DFT results

cubic ordered In₀.₇₅Ga₀.₂₅N (P4̄3m, #215) was studied in r2SCAN meta-GGA, where its formation energy equals -0.2 eV per atom.
Within SevenNet-l3i5 (machine-learned potential), rhombohedral FeNi (R3̄m, #166) is found to have a formation energy of 0.0 eV per atom.
NbW3S3Se5 (Pm) was studied in PBE+D3(BJ), where its formation energy equals -0.8 eV per atom.
Within PET-OMat-S (machine-learned potential), monoclinic Al₈KLa (C2/m, #12) is found to have a formation energy of -0.2 eV per atom.
monoclinic As₂BaNi₂ (C2/m, #12) was studied in DFT (PBE), where its formation energy equals -0.6 eV per atom.
CoCuAl (I4mm) was studied in PET-OMat-S (machine-learned potential), where its formation energy equals -0.2 eV per atom.
Within DFT (PBEsol), monoclinic Co₃Ni₃S₂Sn₄Te₂ (Cm, #8) is found to have a formation energy of -0.3 eV per atom.
orthorhombic Na₂Se₃ (Cmc2₁, #36) was studied in DFT (PBEsol), where its formation energy equals -0.7 eV per atom.
monoclinic Nb₂PdS₆ (C2/m, #12) was studied in PET-OMAD-S (machine-learned potential) (remark: doubtful: it includes the strain energy of another functional's geometry), where its formation energy equals -0.9 eV per atom.
monoclinic Al₂B₅N₈Sc (Cm, #8) was studied in PET-OMat-S (machine-learned potential), where its formation energy equals -0.9 eV per atom.
Within PBE+D3(BJ), rhombohedral AsCa₃O₈P (R3m, #160) is found to have a formation energy of -2.6 eV per atom.
Within DFT (PBE), Zn2InGa3O8 (Cm) is found to have a formation energy of -1.7 eV per atom.
Within DFT-LDA, w-BN (P6₃mc, #186) (remark: doubtful: it includes the strain energy of another functional's geometry) is found to have a formation energy of -1.6 eV per atom. When BN (P63mc) is measured, the formation enthalpy is -262 kJ/mol (w-BN (wurtzitic), 298 K, derived from measured w-BN to h-BN transformation enthalpy, differential scanning calorimetry).
rutile TiO2 (P42/mnm) was studied in DFT (PBE) (remark: doubtful: it includes the strain energy of another functional's geometry), where its formation energy equals -3.0 eV per atom. As measured, it has a formation enthalpy of -945 kJ/mol, or -3.26 eV/atom (rutile, 298 K).
AlIn (P4/mmm) was studied in SCAN (remark: doubtful: it includes the strain energy of another functional's geometry), where its formation energy equals 0.1 eV per atom.
cubic BV (Fm3̄m, #225) was studied in DFT-LDA (remark: doubtful: it includes the strain energy of another functional's geometry), where its formation energy equals -0.4 eV per atom. In experiments on BV (Cmcm), the formation enthalpy is -138.49 kJ/mol (298 K).
Within MACE-MPA-0+D3(BJ) (machine-learned potential), monoclinic AlGaO₃ (Pm, #6) is found to have a formation energy of -2.6 eV per atom.
Within DFT-LDA, orthorhombic Pb₃SSe₂ (Immm, #71) (remark: doubtful: it includes the strain energy of another functional's geometry) is found to have a formation energy of -0.6 eV per atom.
rhombohedral Pd₆SeTe₅ (R32, #155) was studied in DFT (PBEsol), where its formation energy equals -0.4 eV per atom.
monoclinic MoReS₄ (Pm, #6) was studied in PET-MAD-S 1.6 (machine-learned potential) (remark: doubtful: it includes the strain energy of another functional's geometry), where its formation energy equals -0.7 eV per atom.
tetragonal O₄TaTi (I4₁md, #109) was studied in DFT (PBEsol), where its formation energy equals -2.9 eV per atom.
Within PET-OMAD-S (machine-learned potential), orthorhombic Cu₂Ti (Cmcm, #63) is found to have a formation energy of -0.1 eV per atom.
Mg6Zn5In (Imm2) was studied in DFT (PBEsol) (remark: doubtful: it includes the strain energy of another functional's geometry), where its formation energy equals 0.0 eV per atom.
Within DFT (PBE), BaSrCl4 (P4/mmm) (remark: doubtful: it includes the strain energy of another functional's geometry) is found to have a formation energy of -2.5 eV per atom.
Within PET-OMat-S (machine-learned potential), orthorhombic Al₂CoNi (Pmm2, #25) is found to have a formation energy of -0.4 eV per atom.
Within r2SCAN meta-GGA, zircon-type O₄PSc (I4₁/amd, #141) is found to have a formation energy of -3.2 eV per atom.
Within rSCAN, a 2D sheet of trigonal AlScSe₃ (P3m1, #156) (thickness 1 layer) (remark: doubtful: it includes the strain energy of another functional's geometry) is found to have a formation energy of -1.5 eV per atom.
Within r²SCAN+D3(BJ), a 2D sheet of CdI2-type Br₂Mg (thickness 1 layer) (remark: doubtful: it includes the strain energy of another functional's geometry) is found to have a formation energy of -1.9 eV per atom.
Nb2AsP (Pc) was studied in SevenNet-0 (machine-learned potential), where its formation energy equals -0.8 eV per atom.
Within DFT-LDA, trigonal AlN₃ScY (P3m1, #156) (remark: doubtful: it includes the strain energy of another functional's geometry) is found to have a formation energy of -1.9 eV per atom.
Within r2SCAN meta-GGA, orthorhombic ordered In₀.₅Ga₀.₅Sb (C222, #21) (remark: doubtful: it includes the strain energy of another functional's geometry) is found to have a formation energy of 0.0 eV per atom.
Within r2SCAN meta-GGA, Cd3ZnTe2Se2 (Amm2) is found to have a formation energy of -0.6 eV per atom.